Calculated properties

cubic CaSiO₃ perovskite [Pm-3m], +2% uniaxial strain along [001], other dimensions held | DFT-r2SCAN | average nearest-neighbor distance 1.941 angstrom | shortest Ca–neighbor distance in the first coordination shell 2.525 angstrom | largest Ca–ligand distance in the first coordination shell 2.550 angstrom
wolframite-type MgMoO₄, -3.6% biaxial strain in the (001) plane, other dimensions held | DFT-r2SCAN | average nearest-neighbor distance 1.835 angstrom | shortest O–neighbor distance in the first coordination shell 1.764 angstrom | largest O–ligand distance in the first coordination shell 2.128 angstrom